First-principles data

Q: What does HSE06 give for monoclinic Rb4IrO4 in No. 12?
A: The electron band mass is 3.16 m₀.

Q: What does HSE06 give for monoclinic Li2CdSiSe2Te2 in No. 5?
A: The electron band mass is 0.19 m₀.